We ran SevenNet-0 (machine-learned potential) on GeSi2N4 in P21/m, #11 (under biaxial strain of -1% in the (001) plane) and found that its mean atomic volume is 11.1 Å^3/atom.

We ran PBE on NbTaLi2O6 in R-3, #148 (-1% uniaxial deformation along [11-20]) and found that its theoretical electronic band gap is 2.79 eV.

When HfZrGe2O8 in Cm is calculated with r2SCAN, the harmonic mean of the directional hole effective masses is 2.849 m_0.

When pyrite-type MgTe2 is calculated with LDA (remark: without LO-TO splitting), the top zone-centre optical mode is 238 1/cm.

We ran PBE+D3(BJ) on B6N5As in Cm, #8 and found that its mean atomic volume is 11.5 Å^3/atom.

When H4Pb2CuO4Cl2 in P4mm, #99 (under biaxial strain of -2% in the (001) plane) is calculated with PBEsol, the half-trace of the in-plane stress tensor (compression negative) is -2.109 GPa.

We ran LDA on LaAgTi2O6 in P4/mmm and found that its mean atomic volume is 11.3 Å^3/atom.

In the lab, CoSO4 (α, Cmcm) at ambient pressure shows an ordered moment of 3.3 μB (for Co, 4.2 K). We ran r2SCAN on CoSO4 in Cmcm (at 1.5 GPa) and found that its maximum local spin moment is 2.571 μB.

When Cs2PbCdBr6 in P4/mmm is calculated with HSE06, the theoretical lowest direct band-gap energy E_dir is 2.682 eV.

When ordered Sc0.75In0.25N in R-3m, #166 (+1.5% uniaxial deformation along [1-100]) is calculated with PBE, the mean atomic volume is 12.0 Å^3/atom.

When V2NaO5 in Pmn21, #31 is calculated with r2SCAN, the maximum local spin moment is 0.880 μB.

When As3GaN4 in P3m1 is calculated with PET-MAD-S 1.6 (machine-learned potential) (remark: without LO-TO splitting), the top zone-centre optical mode is 872 1/cm.

When GaInS3 in C2/m, #12 is calculated with PBEsol, the ΔE_f is -0.52 eV atom⁻¹.

We ran PBE on Sn2ZnTe3 in P-3m1 and found that its mean atomic volume is 29.5 Å^3/atom.

When Cu2PtCo in Pmmm, #47 is calculated with LDA, the magnetic moment per atom is 0.49 μB/atom.

When CoCuAl2 in P4/mmm is calculated with PBEsol, the electronic density of states near the Fermi level (within about 0.2 eV) is 0.528 states/eV per atom, the ⟨v_F⟩ is 4.587 10⁵ m/s, the modulus of rigidity (Hill average) is 71.90 GPa, the Young's modulus (Voigt–Reuss–Hill average) is 188.0 GPa, the elastic constant C11 is 298.9 GPa and the elastic constant C12 is 51.61 GPa.

When AlGaIn4P6 in Cm, #8 (-3% uniaxial deformation along [100]) is calculated with PBE (remark: doubtful: the cell isn't fully relaxed), the mean atomic volume is 24.3 Å^3/atom.

When Ag7Nb in Im-3m, #229 is calculated with PET-MAD-S 1.6 (machine-learned potential), the ΔE_f is 0.32 eV atom⁻¹.

When a two-dimensional crystal of PtSnSe4 is calculated with PBEsol, the average distance from each atom to its closest neighbor is 2.539 Å, the thickness excluding van der Waals radii is 3.001 Å, the unit-cell edge length a is 3.757 Å, the b lattice parameter is 6.491 Å and the average of the 6 shortest interatomic distances from the Sn site is 2.698 Å.

When V2O5 in I4/mmm is calculated with r2SCAN, the electronic density of states near the Fermi level (within about 0.2 eV) is 0.218 states/eV per atom.

We ran PBEsol on pyrite CoS2 (remark: doubtful) and found that its average distance from each atom to its closest neighbor is 2.218 Å.

When WSnO5 in Pm, #6 is calculated with PBEsol (remark: doubtful), the orientationally averaged electronic relative permittivity ε_r,∞ is 5.811.

We ran MACE-MPA-0 (machine-learned potential) on 1T-PtSe2 in P-3m1 (remark: doubtful: it includes the strain energy of another functional's geometry) and found that its ΔE_f is -0.35 eV atom⁻¹.

When GeSi2O6 in C222, #21 is calculated with PBE, the theoretical lowest direct band-gap energy E_dir is 4.893 eV.

We ran PBEsol+SOC on purple plague (AuAl2) in Fm-3m (-1.5% uniaxial strain along [001]) and found that its electronic density of states near the Fermi level (within about 0.2 eV) is 0.292 states/eV per atom and its ⟨v_F⟩ is 10.27 10⁵ m/s.

We ran MACE-MPA-0 (machine-learned potential) on Zr3GeSn2 in Cm and found that its bulk elastic modulus is 100 GPa.

We ran PBE on Zn2BaCTe in P3m1, #156 and found that its mean atomic volume is 22.8 Å^3/atom.

We ran PBE on Ni2PdCo2Fe5 in P4/mmm, #123 (uniaxial [001] strain of +1.5%, laterally clamped) and found that its magnetic moment per atom is 1.90 μB/atom.

When ZnB2CSi in Pmn21 is calculated with PBEsol, the unit-cell edge length a is 2.878 Å, the b lattice parameter is 10.87 Å, the lattice parameter c is 3.955 Å, the mass density is 3.411 g/cm3, the average distance from each atom to its closest neighbor is 1.839 Å and the minimum distance from B to its nearest neighbors is 1.577 Å.

When RhNiAl2 in P4/mmm is calculated with SevenNet-0 (machine-learned potential), the modulus of rigidity (Hill average) is 34.47 GPa, the Young's modulus (Voigt–Reuss–Hill average) is 97.14 GPa, the elastic constant C11 is 195.0 GPa, the elastic constant C12 is 171.8 GPa, the elastic constant C13 is 162.1 GPa and the elastic constant C33 is 219.5 GPa.

When wurtzite GaP in P63mc (+0.75% biaxial strain in the (0001) plane) is calculated with PBE, the softest optical mode frequency at q = 0 (negative if unstable) is 77.32 1/cm.

When GeInSbS4 in R3m is calculated with rev-vdW-DF2, the ΔE_f is -0.44 eV atom⁻¹.